Computed values

formula; case; theory; remark; average Bader charge per Gd atom [e]
t-phase HfO2 (P42/nmc) with 12.5% Gd (cation-site basis) and 3.12% compensating O vacancies (O-site basis); coherent with the (001) plane of the polar phase at 0% biaxial strain, in its own most stable orientation, one SQS supercell (Hf28Gd4O62); r2SCAN+rVV10; the tetragonal cell is distorted, and is tetragonal only on average; 2.21